Calculated properties

When LaNiBN (space group P4/nmm) is calculated with r²SCAN, the modulus of rigidity is 61 GPa and the Young's modulus (Y) is 163 GPa.

We ran r²SCAN on ordered ZrGe0.25Si1.75 (space group #2) and found that its surface energy for the energetically favored orientation and termination is 1.32 J m-2.

We ran the study of a defect (r2SCAN, along one configuration coordinate) on As on Se's site in Cu3PSe2S2 (space group Pmn21) and found that its acceptor emission bandwidth at RT is 0.17 eV.

When DyMo6Se8 (space group R-3) is calculated with r²SCAN, the ρ_calc is 7.38 g/cm^3, the energy relative to the most stable decomposition products is 14 meV atom⁻¹ and the DOS at the Fermi level is 0.51 per eV per atom.

We ran r²SCAN on ordered Ta0.625Nb0.375 (space group #123) and found that its magnetic moment is 0.00 Bohr magnetons per atom.

We ran HSE06+D3 on InSiS3 (space group #162) and found that its calculated min. direct gap is 3.02 eV, its calculated band gap with SOC is 2.15 eV, its ρ_calc is 3.82 g/cm^3 and its energy relative to the most stable decomposition products is 4 meV atom⁻¹.

We ran r²SCAN on the CaCuGe2O6(0 1 0) surface (space group #15) and found that its γ_surf is 0.78 J m-2.

When In2TeS2 (space group I41md) is calculated with r2SCAN+rVV10, the magnetic moment is 0.00 Bohr magnetons per atom.

We ran r²SCAN on VMo12Si23 (vanadium molybdenum silicide) (space group #1) and found that its atomic volume is 13.4 Å3/atom.

We ran r²SCAN on the Ba-Sr-Au-Sn compound BaSr2Au8Sn3 (space group #12) and found that its magnetic moment is 0.00 Bohr magnetons per atom.

When the (1 0 -1) surface plane of Zr2Se3 (zirconium selenide) (space group #12) is calculated with RPBE, the H adsorption energy (RPBE) is 0.40 eV, the ΔE_OH* (RPBE) is -0.90 eV and the ΔE_H* − ΔE_OH* from RPBE is 1.30 eV.

We ran HSE on KCuTe3 (potassium copper telluride) (space group #15) (spin polarisation off) and found that its formation energy is -0.42 eV/atom.

When the (1 1 0) surface plane of Pb3O4 (red lead) (space group #55) is calculated with r²SCAN, the γ_surf is 0.22 J m-2.

When the Pd-Au compound PdAu2 (space group #12) is calculated with r2SCAN+rVV10, the ρ_calc is 16.97 g/cm^3, the energy relative to the most stable decomposition products is 4 meV atom⁻¹, the atomization energy per atom is 4.12 eV/atom and the DOS at the Fermi level is 0.31 per eV per atom.

We ran r²SCAN on a carbon interstitial (C_i) in Ni-Sn compound Ni2Sn (space group #194) (remark: with the framework broken) and found that its binding energy of an extra carbon atom to the host lattice is -1.81 eV.

When the (0001) surface plane of Nb3C2 (niobium carbide) (space group #166) is calculated with r²SCAN, the γ_surf is 2.39 J m-2.

We ran r2SCAN+rVV10 on PbTi2O6 (lead titanium oxide) (space group #12) and found that its ρ_calc is 6.16 g/cm^3, its energy relative to the most stable decomposition products is 20 meV atom⁻¹ and its atomization energy per atom is 5.91 eV/atom.

When the ordered CdTe0.5Se0.5(0 0 1) surface (space group #115) is calculated with r2SCAN+rVV10, the γ_surf is 0.50 J m-2.

We ran r2SCAN+U ΔSCF, scaled to measurement on KLuMgSe3 (potassium lutetium magnesium selenide) (space group #63) and found that its estimated E_abs (Ce³⁺, lowest 4f→5d) is 2.60 eV.

We ran r²SCAN on tau-boride Ni21Sn2B6 and found that its magnetic moment is 0.06 Bohr magnetons per atom.

We ran r²SCAN on CaAl2Ge2 (space group P-3m1) and found that its modulus of rigidity is 47 GPa and its Young's modulus (Y) is 113 GPa.

We ran r²SCAN on YSc(BO3)2 (space group R-3) and found that its atomic volume is 10.9 Å3/atom.

We ran r²SCAN on the (310) surface of Pd5Se4 (space group I4/m) (remark: perhaps lowered by a distortion) and found that its γ_surf is 0.41 J m-2.

We ran r2SCAN+rVV10 on Mg2Cd2Te3Se (space group Cm) and found that its ρ_calc is 4.76 g/cm^3, its energy relative to the most stable decomposition products is 34 meV atom⁻¹ and its atomization energy per atom is 2.91 eV/atom.

When interstitial Br in scheelite-type YVO4 (space group I41/a) is calculated with the study of a defect in HSE06 (with r2SCAN's lattice and size correction), the depth of the defect donor level from the conduction band edge (HSE06 hybrid functional) is 1.96 eV, the defect acceptor ionization energy EA − EV calculated with HSE06 is 3.37 eV and the deepest defect transition level measured from the nearer of the VBM and CBM (HSE06) is 1.96 eV.

We ran r²SCAN on the (2 0 1) surface plane of ZrCuSi (zirconium copper silicide) (space group #62) and found that its workfunction is 3.87 eV.

We ran r²SCAN on TlAgPbAs2S5 (space group P-1) and found that its magnetic moment is 0.00 Bohr magnetons per atom.

We ran r²SCAN on Ba6Mg7F26 (space group Immm) and found that its atomic volume is 13.7 Å3/atom.

When Ta2O5 (space group Pmmn) is calculated with r²SCAN, the formation energy is -3.08 eV/atom. Experiment gives Ta2O5 (phase not stated) a formation enthalpy of -2089.2 kJ/mol.

When the (01-12) surface of L11 PdAg (space group R-3m) is calculated with r²SCAN, the E_ads of H2O (r2SCAN) is -0.33 eV, the E_ads of NH3 (r2SCAN) is -0.70 eV and the H2O adsorption energy minus NH3 adsorption energy with the r2SCAN meta-GGA functional is 0.374 eV.

We ran r²SCAN on A-site-ordered perovskite SmCu3Mn4O12 and found that its modulus of rigidity is 115 GPa and its Young's modulus (Y) is 297 GPa.

We ran r²SCAN on Y2Rh9B6 (yttrium rhodium boride) (space group #191) and found that its modulus of rigidity is 109 GPa and its Young's modulus (Y) is 281 GPa.